DFT results

[HSE06+D3(BJ)] Ga7AlS8 in P3m1: calculated band-gap energy = 2.00 eV
[HSE06] monoclinic Pb2O3 in P21/c, pressurized to 8 GPa: calculated band-gap energy = 2.00 eV
[r2SCAN+D3(BJ)-ATM] CuGaSe2 in I-42d, on the lattice of CuInSe2 (remark: doubtful: the gap is so narrow that the bands may be crossed or inverted): calculated band-gap energy = 0.14 eV; vs expt.: unstrained CuGaSe2 (chalcopyrite, I-42d): band gap 1.68 eV
[HSE06] tetragonal TiNbO4 in I-4m2, +2% uniaxial deformation along [001]: calculated band-gap energy = 0.00 eV